DFT results

## hydroxyl-covered monoclinic ZrO2(001) with 7.5 bridged OH groups per nm², loss peak (mostly the O-H stretch of hydrogen-bonded OH bonded to two Zr) in the infrared difference spectrum (after less before, reacting groups only, field normal to the surface, 20 cm-1 line width) of the step O-H* + MoO2Cl2 → O-MoO2Cl* + HCl, 1.1 nm² per periodic cell
r2SCAN+rVV10 results
remark: such values missed their lab check in r2SCAN+rVV10; the product may have lower forms
harmonic normal-mode frequency: 3541 cm-1

## OsAl (space group Pm-3m), Si migration by the vacancy mechanism, starting from Si on Os's site and a vacancy of Os, whose lowest pair has Si moved to Al's site
PBEsol on r2SCAN geometries results
remark: not checked against measurements; the host rearranges differently round the pair and the lone vacancy
solute–vacancy binding enthalpy at 0 K (positive when the pair is bound): 0.96 eV

## Ge (Fd-3m) doped with 1.56 at.% substitutional Mn (6.8×10²⁰ cm⁻³), neutral dopants in a periodic supercell, undoped r2SCAN lattice parameters, without SOC, CBM taken at L
LAK on r2SCAN geometries results
remark: not checked against measurements; its carriers are neither clearly free nor bound; the valence band edge is ill-defined
calculated mean energy of the in-gap dopant band (majority spin, VBM = 0): 0.19 eV
calculated lower edge of the majority-spin in-gap impurity band relative to the VBM: -0.04 eV
calculated majority-spin in-gap impurity band maximum above the valence band edge: 0.50 eV
occupied fraction of the impurity-derived majority-spin gap states: 4 %
Mn character of the majority-spin in-gap impurity band: 17 %
contribution from the neighbours of Mn to the impurity band in the band gap (majority spin): 25 %

## Al2O3 on (0001) GaN, O vacancy with added 2 H (charge +2; 0.9 Å into the amorphous Al2O3 from the interface at the Ga face (0001) of GaN; nearest its centre are H at 1.0 Å, H at 1.8 Å and Al at 1.8 Å) in a stack
PBEsol on HSE06 geometries results
remark: atoms' shifts narrowly missed their lab check; one small model of the interface; the glass has partly ordered
defect-induced Al 2p core-level binding-energy shift without final-state effects, for an individual atom 1.8 Å from the defect centre: 1.39 eV
defect-induced O 1s core-level binding-energy shift without final-state effects, for an individual atom 1.9 Å from the defect centre: 2.91 eV
defect-induced Al 2p core-level binding-energy shift without final-state effects, for an individual atom 2.1 Å from the defect centre: 1.49 eV
defect-induced O 1s core-level binding-energy shift without final-state effects, for an individual atom 2.1 Å from the defect centre: 1.34 eV
defect-induced Ga 2p core-level binding-energy shift without final-state effects, for an individual atom 2.2 Å from the defect centre: 1.01 eV
defect-induced O 1s core-level binding-energy shift without final-state effects, for an individual atom 2.2 Å from the defect centre: 1.07 eV

## ZnTe (space group F-43m), Ge on Te's site, charge -2, no free-carrier scattering, 1e20 defects/cm³
PBEsol (partly with r2SCAN force constants) + T-matrix and Boltzmann transport results
remark: the same calculation in r2SCAN missed its lab check on dopants that give free carriers; the defect's scattering is probably a little low; the change in the bonds probably reaches beyond the atoms calculated
lattice thermal conductivity κL at 300 K for a boundary mean free path of 20 nm: 2.49 W/m·K
lattice thermal conductivity κL at 300 K for a boundary mean free path of 100 nm: 5.14 W/m·K
lattice thermal conductivity κL at 300 K for a boundary mean free path of 1000 nm: 10.8 W/m·K

## wurtzite ZnO, Mo replacing Zn, charge +3, spin 1/2, about Cs symmetry, nucleus: Zn with 4 O at 1.90 to 2.20 Å, 3.12 Å from the atom with the most spin, mean of 2 alike
r2SCAN on HSE06 geometries results
remark: the isotropic part lacks core polarization
isotropic part of the zinc-67 hyperfine coupling: 18.6 MHz
axial hyperfine parameter b(⁶⁷Zn) (where A∥ = a + 2b): 0.38 MHz

## amorphous In-Ga oxide (In:Ga = 1:5), O atom (neighbours Ga at 1.84 Å (which has 4 O), Ga at 1.90 Å (5 O), In at 2.13 Å (5 O)), defect-free, quenched sample 5, 1 eV broadening, energy scale calibrated to ZnO's measured peak
LAK with a full core hole on r2SCAN geometries results
remark: such values missed their lab check; a learned potential made the glass
O K-edge absorption onset at a cross section of 0.25 Mb: 532.65 eV
O K-edge XAS centroid (528–548 eV): 538.24 eV
location of the 1st of 2 maxima in the O K-edge absorption cross-section: 534.6 eV
hν at the 2nd of 2 O K-edge absorption maxima: 536.1 eV

## P42/nmc-phase Hf0.75Zr0.25O2 whose cation sites are 3.12% Mg and whose O sites are 1.56% vacant, the vacancies compensating the dopant, cell and ions relaxed to zero stress, single Hf23Zr8MgO63 SQS cell
r2SCAN+rVV10 results
O effective coordination number: 3.3
average bond distance of O to its bonded neighbors: 2.140 Å